{"compound": "Zr substitution for Al at the (101)[010] symmetric tilt GB in CuAl2 (θ phase)", "system": "preferred segregation site, areal solute density 1/0.92 nm⁻²", "method": "DFT-r2SCAN", "remark": "a lower structure of the clean boundary exists", "shortest Zr-Al distance from the solute [angstrom]": 2.81, "shortest Zr-Cu distance from the solute [angstrom]": 2.84, "Voronoi volume of the Zr solute [Å3]": 18.3}